Calculated properties

cadmium aluminum sulfide (CdAl2S4) in P-42m, No. 111 by r2SCAN meta-GGA → lattice constant a 5.208 Å, lattice constant c 5.826 Å, density 3.096 g/cm³, mean distance to the nearest neighbour 2.310 Å; vs experiment: CdAl2S4 (thiogallate, I-4): density 3.06 g/cm³
lutetium scandium oxide (LuScO4) in Cm, No. 8 by TM (remark: doubtful) → mean electron effective mass 1.62 m_e
zinc scandium hafnium oxide (ZnSc2HfO6) in R-3, No. 148 by r2SCAN meta-GGA → static dielectric constant 17.9
In3AlP3As in Amm2, No. 38 by r2SCAN meta-GGA (remark: without LO-TO splitting) → highest zone-center phonon frequency 398 cm-1
PbSn4Te5 in R-3m by HSE06 hybrid DFT → calculated smallest direct gap 0.417 eV
scandium aluminum nitride (Sc3AlN4) in Pm-3m, No. 221, pressure: 15 GPa by MACE-MPA-0 (machine-learned potential) → volume 10.2 Å³/atom
cadmium hafnium nitride (CdHfN2) in R-3m, No. 166, under biaxial strain of +1.6% in the (0001) plane by r2SCAN+SOC → volume 12.9 Å³/atom
La2Pt2O3N in Fmmm, No. 69 by r2SCAN+rVV10 → volume 14.4 Å³/atom
Mg2Ni4AsP3 in Amm2, No. 38 by r2SCAN meta-GGA → bulk modulus 133 GPa
FeNiO3 in R-3 by r2SCAN meta-GGA → lowest optical phonon at the zone centre (negative if imaginary) -539.1 cm⁻¹
barium zinc oxide (Ba3ZnO4) in R-3c, No. 167 by GW (G0W0@r2SCAN) → calculated band gap 3.57 eV
tin silicide (SnSi3) in P3m1, No. 156, under biaxial strain of +1.5% in the (0001) plane by GFN1-xTB (tight binding) → volume 24.6 Å³/atom
lithium titanium oxide (Li2TiO3) in Cmmm, No. 65 by r2SCAN meta-GGA → hole mass (harmonic mean over directions) 1.405 m_e
Cu2CdSiO3Se in Cm by r2SCAN+rVV10 → density of states within about 0.2 eV of the Fermi level 0.132 states/eV per atom
molybdenum aluminum boride (Mo8Al3B) in P422, No. 89 by HSE06 hybrid DFT → lowest optical phonon at the zone centre (negative if imaginary) 96.30 cm⁻¹
rubidium yttrium cesium sulfide (RbY2CsS4) in P-6m2, No. 187 by r2SCAN meta-GGA → calculated smallest direct gap 3.304 eV